DFT results

compound; space group; method; remark; total magnetic moment per atom [μ_B/atom]; expt.
As₂CdSn₂; F222, no. 22; r2SCAN+rVV10; -; 0.0; -
Mn2VTe5; C2/m; r2SCAN+rVV10; -; 1.1; -
NbPd₂Se₅Y; Pmm2, no. 25; r2SCAN+rVV10; the magnetic order is undecided; 0.0; -
B₆CeFeMn; Pmmm, no. 47; r2SCAN; -; 0.0; -
Y4B; P2/m; r2SCAN; the magnetic order is undecided; 0.0; -
CO₂; I-42d, no. 122; optB86b-vdW; -; 0.0; -
CsF₂Hg; I-4m2, no. 119; r2SCAN; -; 0.0; -
HfRu₂Se₆; Pmn2₁, no. 31; r2SCAN+rVV10; -; 0.0; -
GaSbSn₃; C2/m, no. 12; r2SCAN+rVV10; -; 0.0; -
FeO₃Yb; R3c, no. 161; r2SCAN; -; 0.0; FeO3Yb (orthoferrite, Pnma): saturation moment per atom = 0.009 μB (in a saturating field, weak ferromagnetic moment of canted antiferromagnet)
Cu₂O₃Ru; Pnna, no. 52; r2SCAN; -; 0.0; -
ClF₃Ge₂; P2₁3, no. 198; r2SCAN; -; 0.0; -
Cs7LiSi8; Pa-3; r2SCAN; -; 0.0; -
HfPtGe; Pnma; r2SCAN+D4; -; 0.0; -
MoBr3; P63/mcm; r2SCAN+U+rVV10; -; 0.0; -
Hg₃MgTe₄; P-43m, no. 215; r2SCAN+rVV10; -; 0.0; -